r²SCAN predicts that AcZnSbO5 (C2/c) has a VB1–VB2 splitting of 0.03 eV.
r2SCAN+rVV10 predicts that C16H21BrO (P2_1) has a VB1–VB2 splitting of 0.35 eV.